compound  symmetry  case  experimental value  theory  theoretical band gap [eV]
wurtzite aluminium nitride  -  -  band gap 6.2 eV (adamantine, 300 K)  GW (G0W0@PBEsol)  5.76
monoclinic TaMoS2Se2  Pm  -  -  PBE+D3(BJ)  0.00
tetragonal Rb2Sn2O5  P4/mmm  uniaxial strain ∥ [100]: +2.4%, transverse dimensions constant  -  PBE  0.00
tetragonal ordered CaZr0.5Ti0.5O3  I4/m  -  -  PBEsol0  5.14